formula  case  method  remark  C_Q(⁷¹Ga) [MHz]  electric-field-gradient (EFG) asymmetry η
amorphous 1:4:1 indium-gallium-zinc oxide  Ga atom (bonded to 4 O at 1.82 to 1.96 Å), quenched, defect-free, sample ID 7  r²SCAN  such values missed their lab check; a learned potential made the glass  -25.7  0.66
amorphous GaZnO_x (Ga/Zn = 5/1)  Ga atom (with a share of the trapped electrons; neighbours O at 1.84, 1.89 and 1.93 Å; nearest metal Ga at 2.39 Å; 2.46 Å from the defect) at an O vacancy holding one H (charge -1; as H on metal; the missing O was bonded to 3 Ga; nearest metals Ga at 1.9 Å, Ga at 2.0 Å, Ga at 2.5 Å, Ga at 2.9 Å and Zn at 3.0 Å)  r²SCAN  such values missed their lab check; a learned potential made the glass; metals trap two of the electrons; includes a lasting rearrangement of the glass  18.7  0.59